DFT results

Calculations on UPm₃K₃S₈ [R-3m, rhombohedral] with r2SCAN+rVV10 yield a ΔE to next VB (same spin) of 0.05 eV. Calculations on MoZnF₆ [P-31c, trigonal] with r2SCAN+U yield a ΔE to next VB (same spin) of 0.00 eV. With r2SCAN meta-GGA, we obtain for Sn₂ULi₃S₆ [C2/m, monoclinic] a ΔE to next VB (same spin) of 0.01 eV. Calculations on MoN2F5 [Immm] with r2SCAN+U+rVV10 yield a ΔE to next VB (same spin) of 2.41 eV. With r2SCAN+U, we obtain for NaCo(SO4)2 [C2/m] a ΔE to next VB (same spin) of 0.08 eV. Calculations on Mn₂Rb₃H₉ [R-3c, rhombohedral] with r2SCAN meta-GGA yield a ΔE to next VB (same spin) of 0.00 eV. With r2SCAN meta-GGA, we obtain for Cs3EuF6 [R-3m] a ΔE to next VB (same spin) of 0.00 eV and a ΔE to VB top of opposite spin of 1.84 eV. With r2SCAN+U, we obtain for MoSr₂Na₃O₆ [C2/m, monoclinic] a ΔE to next VB (same spin) of 1.75 eV. Calculations on K2MoCl6 [C2/m] with r2SCAN+U+rVV10 yield a ΔE to next VB (same spin) of 0.12 eV. With r2SCAN+U, we obtain for WMnSrRaO₆ [F-43m, cubic] a ΔE to next VB (same spin) of 0.00 eV. Calculations on HfAgGeO₅ [C2/c, monoclinic] with r2SCAN meta-GGA yield a ΔE to next VB (same spin) of 0.00 eV. Calculations on CoMgF₄ [I-42m, tetragonal] with r2SCAN+U yield a ΔE to next VB (same spin) of 0.01 eV.